Calculated properties

- Zn0.5Ni1.5P2O7 (#12), substitutionally disordered alloy: HSE06 calculated E_g 5.07 eV
- ZnSb2O4 (P42/mbc): r2SCAN calculated E_g 3.03 eV